Computed values

Task: estimate the r²SCAN result for Cu4Ca4Si3 (No. 63).
Answer: average QTAIM charge of Ca 1.34 e, average QTAIM charge of Cu -0.54 e and average QTAIM charge of Si -1.07 e

Q: What does r²SCAN give for Al4PdSr (No. 51)?
A: The average QTAIM charge of Sr is 1.29 e, the average QTAIM charge of Pd is -3.88 e and the average QTAIM charge of Al is 0.65 e.

Q: What does r²SCAN give for LaCu2Sn (P63/mmc)?
A: The interband contribution to ε2 at 0.5 eV is 47, the interband contribution to ε2 at 0.75 eV is 28, the interband contribution to ε2 at 1 eV is 18, the interband contribution to ε2 at 1.25 eV is 11, the interband contribution to ε2 at 1.5 eV is 13 and the interband contribution to ε2 at 2 eV is 18.

Q: What does r²SCAN give for PtNi2Co5 (No. 59)?
A: The volume is 11 Å^3/atom.

Q: What does r²SCAN give for Ga4Ni3 (No. 230)?
A: The Fermi-level DOS projected onto Ni 3d orbitals (per eV per Ni atom) is 0.51, the Fermi-level DOS projected onto Ga 4s orbitals (per eV per Ga atom) is 0.041 and the Fermi-level DOS projected onto Ga 4p orbitals (per eV per Ga atom) is 0.24.

Task: estimate the r2SCAN+rVV10 result for PdTlSe (No. 12).
Answer: unscreened free-carrier plasma energy ħω_p 1.66 eV, lowest bare plasma energy over all polarisations 0.86 eV, position of the lowest plasmon resonance 10.63 eV, interband transition threshold 0.54 eV, solar energy absorption of an opaque layer 51 % and visible light transmission (VLT) through a 10 nm film 25 %

Task: estimate the r2SCAN+rVV10 result for Cs3Pb2NpS6 (C2/m).
Answer: magnitude of ms(Np) with SOC 2.21 μB

Task: estimate the r²SCAN result for Bi5Ir2O12 (C2/m).
Answer: magnitude of ms(Ir) with SOC 0.00 μB